Calculated properties

a collision-limit estimate on PBE0-D3(BJ) gives the gas-phase reaction RhCp(C2H4)2 → Rh(C2H4)2 + Cp (remark: not checked against measurements) a common logarithm of an upper bound on the high-pressure-limit rate constant in s⁻¹ at 200 °C of -16.4, a common logarithm of an upper bound on the high-pressure-limit rate constant in s⁻¹ at 300 °C of -10.1 and a common logarithm of an upper bound on the high-pressure-limit rate constant in s⁻¹ at 400 °C of -5.6. HSE predicts that Pca2₁ HfO₂ with In on 6.25% and Nb on 6.25% of the cation sites (zero stress, single Hf₂₈In₂Nb₂O₆₄ SQS, single domain, axis 1 ∥ long axis, axis 3 ∥ P (fluorite reference)) (remark: not checked against measurements) has an elastic stiffness constant C44 of 95 GPa, an elastic stiffness constant C55 of 84 GPa and an elastic stiffness constant C66 of 127 GPa. RPBE//rev-vdW-DF2 predicts that SiF overlayer on Ir(111) (simulation cell of 1.03 nm² in the surface plane) has a mean formation energy per adsorbate at 1.0 per nm², referenced to HF(g), SiH₄(g) and H₂(g) of -2.77 eV, a mean formation energy per adsorbate at 3.9 per nm², referenced to HF(g), SiH₄(g) and H₂(g) of -2.68 eV, a mean formation energy per adsorbate at 5.8 per nm², referenced to HF(g), SiH₄(g) and H₂(g) of -2.59 eV, a mean formation energy per adsorbate at 7.8 per nm², referenced to HF(g), SiH₄(g) and H₂(g) of -2.41 eV, a mean formation energy per adsorbate at 9.7 per nm², referenced to HF(g), SiH₄(g) and H₂(g) of -2.19 eV and a mean formation energy per adsorbate at 10.7 per nm², referenced to HF(g), SiH₄(g) and H₂(g) of -2.00 eV. rev-vdW-DF2//r2SCAN+rVV10 predicts that bis(ethylcyclopentadienyl)ruthenium adsorbed on a full inhibitor layer of benzenethiol (bound by PhSH → C6H5S* + ½ H2; 5.4 per nm²), less one molecule per cell, on clean (111) surface of copper (lateral cell area: 1.48 nm²) (remark: not checked against measurements) has a molecular adsorption energy (negative if bound) of -0.52 eV. PBEsol on r2SCAN+rVV10 geometries predicts that Si-for-Hf substitution at the (110)-plane 180° ferroelectric domain wall in o-phase (Pca2_1) Hf₀.₅Zr₀.₅O₂ (with the tetragonal pattern reversed and the polar layers in register, cations ordered in planes that alternate along c, charge 0, defect at (0, 0, 0) of the non-polar parent's cell, one defect per 74 Å² of wall, wall moving with oxygen crossing the cation plane) (remark: not checked against measurements; depends on the cell's width) has an overall energy barrier for the domain wall to pass the defect, easier direction of 0.731 eV, an overall migration barrier of the domain wall past the defect in the harder direction of 0.906 eV and a domain-wall motion barrier without the defect, for the same wall area of 0.256 eV. r2SCAN+rVV10 gives Mg-Ge co-doped wurtzite GaN with 4.17% Mg and 4.17% Ge on the cation sites (fully relaxed, single Ga₄₄Mg₂Ge₂N₄₈ SQS, single domain) (remark: not checked against measurements) a stress-form piezoelectric constant (e33) of 0.81 C/m2, a stress-form piezoelectric constant (e31) of -0.44 C/m2, a stress-form piezoelectric constant (e15) of -0.32 C/m2 and an effective piezoelectric stress coefficient e31,f of a clamped film of -0.65 C/m2. PBEsol + defect scattering theory predicts that interstitial O in CaSi2 [R-3m] (remark: not checked against measurements) has an average residual resistivity per at.% over crystal directions, dilute limit of 18.1 μΩ cm per at.%. r2SCAN+rVV10 gives Pt_3/TiN(100) (clean surface) (most stable horizontal arrangement) a closest Pt···Pt contact within the cluster of 2.56 angstrom, a shortest bond length to surface Ti of 2.59 angstrom, a cluster charge by Bader (QTAIM) partitioning of -1.74 e, a total Hirshfeld spin moment of the cluster of 0.0 Bohr magnetons and a cluster/support interaction energy with the isolated cluster kept at its adsorbed geometry (positive for attraction) of 8.99 eV. HSE gives As(Zn) in O1 Zn1 (in the q = +1 charge state) a minimum principal value of the onsite force-constant tensor Φ_ii of the arsenic atom of 19.4 eV/Å², an on-site force constant of As along the intermediate principal axis of 20.0 eV/Å² and an on-site spring constant k_max of arsenic in the direction of greatest stiffness of 22.2 eV/Å². RPBE//rev-vdW-DF2 predicts that the reaction CH2CHCH* → CHCHCH* + H* on Si-terminated PtSi(011) (axes b < a < c) (remark: the barrier may be too low, as DFT didn't follow the whole path) has an activation energy from the adsorbed reactant of 1.65 eV. rev-vdW-DF2 predicts that AlH(N(CH3)2) adsorbed on Al-terminated γ-TiAl(110) has a d_min(Al–Ti), adsorbate Al to surface Ti of 2.69 angstrom, a nearest-neighbour distance from adsorbate Al to surface Al of 2.78 angstrom, a d_min(N–Al), adsorbate N to surface Al of 2.00 angstrom, an intramolecular Al–N bond length of the adsorbed species of 2.00 angstrom, an intramolecular C–N bond length of the adsorbed species of 1.48 angstrom and an intramolecular Al–H bond length of the adsorbed species of 1.61 angstrom. transition-state theory on ωB97M-V//r2SCAN+rVV10 predicts that bis(ethylcyclopentadienyl)ruthenium adsorbed on a full inhibitor layer of benzoic acid (bound by PhCOOH + NH2* → C7H5O2* + NH3; 4.3 per nm²), less one molecule per cell, on amorphous Si₃N₄ surface with 4.3 NH₂ nm⁻² and 4.3 NH nm⁻² (lateral cell area: 1.16 nm²) (remark: not checked against measurements; one patch of a glass that a learned potential made; the slab has a lower form; with estimated vibrations) has an Arrhenius activation energy E_a,des for desorption of the intact molecule, T = 250 °C of 0.89 eV, a log10 of the first-order rate constant for molecular desorption in s⁻¹ at 150 °C of 7.6, a log10 of the first-order rate constant for molecular desorption in s⁻¹ at 250 °C of 9.7 and a log10 of the first-order rate constant for molecular desorption in s⁻¹ at 350 °C of 11.0.